Calculated properties

[r2SCAN] TlCr3V2S8 (Cm): formation enthalpy = -1.08 eV atom⁻¹
[r2SCAN] YTh2B6C3 (P6/mmm): imaginary part of the interband dielectric function at 3 eV = 12, imaginary part of the interband dielectric function at 5 eV = 8.4
[r2SCAN] Sc2Ir5SnSi2 (P4/mbm): theoretical electronic band gap E_g with SOC included = 0.00 eV
[r²SCAN+rVV10] InSb2Se4Cl (C2/m): mean Bader effective charge Q_B of In = 1.35 e, mean Bader effective charge Q_B of Sb = 1.04 e, mean Bader effective charge Q_B of Se = -0.69 e, mean Bader effective charge Q_B of Cl = -0.69 e
[r²SCAN+U] CuV2O6 (C2/c): mean atomic volume = 13.1 Å3/atom
[r²SCAN+rVV10] CsH6I3 (P-1): formation enthalpy = -0.34 eV atom⁻¹
[r2SCAN] Nb6RhSb (Pm-3): real dielectric function ε_1(633 nm) = -12, imaginary dielectric function ε_2(633 nm) = 36
[r2SCAN] SrPdGa6 (P4/mmm): main component V_zz of the EFG tensor at Sr = 2.16 ×10²¹ V/m², EFG asymmetry parameter η at the Sr site = 0.00, magnitude of the Sr quadrupole coupling constant = 15.9 MHz, highest ν_NQR(Sr) = 2.65 MHz, main component V_zz of the EFG tensor at Pd = 1.51 ×10²¹ V/m², EFG asymmetry parameter η at the Pd site = 0.00
[r2SCAN] CaScRh4 (F-43m): wavelength of the reflectance dip = 520 nm, reflectivity at the dip = 64 %
[r2SCAN] Ca3Au2Zn2As4 (P-3m1): CIELAB lightness L* = 72, CIELAB a* = -5, b* value = -1, CIELAB chroma C* = 5
[r2SCAN] Zr5TiZn3 (P63/mcm): magnitude of the Zn quadrupole coupling constant = 2.73 MHz, highest ν_NQR(Zn) = 0.753 MHz
[r²SCAN+rVV10] BaSrCa2Cl8 (P2/m): mean Bader effective charge Q_B of Ba = 1.62 e, mean Bader effective charge Q_B of Sr = 1.64 e, mean Bader effective charge Q_B of Ca = 1.62 e, mean Bader effective charge Q_B of Cl = -0.81 e